First-principles data

hexagonal TaRe4N3 (P-6m2) by r2SCAN → bulk modulus 399 GPa
(110)-oriented orthorhombic Y3Cu2Al9 surface (Immm) by r2SCAN → surface energy 1.33 J/m²
(10-6)-oriented monoclinic AcRhSi3 surface (C2/m) by r2SCAN → work function 3.68 eV
orthorhombic K2PdSe2 (Cmc2_1) by r2SCAN+rVV10 → net magnetic moment 0.00 μB per atom
tetragonal NdCoSi (P4/nmm) by r2SCAN+rVV10 → formation energy -0.66 eV per atom
orthorhombic Y2ScNi (Pnma) by r2SCAN → bulk modulus 57 GPa
(011)-oriented triclinic GeAs2O7 surface (P-1) by r2SCAN+rVV10 → semilocal ionisation energy 9.85 eV, semilocal electron affinity 6.31 eV
orthorhombic InAl3Sb4 (Pmn2_1) by HSE06 → calculated least direct gap 1.38 eV